Simulation summary

When alpha-AgSbS2 (C2/c) is calculated with DFT (r2SCAN), the average electron effective mass is 0.60 m_e.
When cubic Ba2ZrTiO6 (Fm-3m) (under 7.5 GPa) is calculated with DFT (LDA), the average electron effective mass is 0.57 m_e.
In experiments on unstrained SiC (alpha, wurtzite, P63mc), the electron mass is 0.6 m_e (300 K). We ran DFT (PBEsol) on 27R-SiC (under biaxial strain of +0.5% in the (0001) plane) and found that its average electron effective mass is 0.39 m_e.
When orthorhombic MgCd3S2Se2 (Amm2) (under biaxial strain of +1.2% in the (010) plane) is calculated with DFT (r2SCAN), the average electron effective mass is 0.16 m_e.